Simulation summary

Formula, Space group, Case, experimental value, Method, Remark, Heat of formation [eV atom⁻¹]
kagome Fe3Sn2, -, -, -, r2SCAN+rVV10, -, 0.04
rock-salt SmTe, -, 4f electrons in the valence, -, PBE, -, -1.67
Zr2InC MAX phase, P63/mmc, -, -, BEEF-vdW, -, -0.69
enargite-type Cu3PS4, -, -, -, rev-vdW-DF2, -, -0.32
chalcopyrite CuGaS2, -, -, -, vdW-DF-cx, -, -0.61
Sr(OH)2, Pnma, -, formation enthalpy = -959.4 kJ/mol (298 K), rev-vdW-DF2, -, -1.93
TiB, Pnma, -, formation enthalpy = -160.25 kJ/mol (298 K), "BEEF-vdW, with its ensemble's spread", -, -0.84
beta-GaS, -, -, formation enthalpy = -196 kJ/mol, BLYP, it relaxed far from the starting structure, -0.69
chalcopyrite CuAlS2, I-42d, -, -, PBE0, -, -1.00
cubic ScF3, -, -, "formation enthalpy = -1648 kJ/mol, or -4.27 eV/atom (298 K)", revPBE, -, -3.87
HgF, I4/mmm, -, "formation enthalpy = -492 kJ/mol for Hg2F2 (tetragonal, 298 K)", B3LYP, -, -1.24
LuAu2, I4/mmm, -, -, r2SCAN, -, -0.90